Computed values

| Formula | Space group | Theory | f → unoccupied band transition energy within Hubbard-I [eV] |
|---|---|---|---|
| As<sub>2</sub>Cu<sub>4</sub>Eu | R-3m, #166 | DFT (PBEsol) | 0.6 |